Computed values

When Hf3 In1 S6 [P$\bar{3}$1m] is calculated with r2SCAN, the formation energy per atom is -1.60 eV per atom.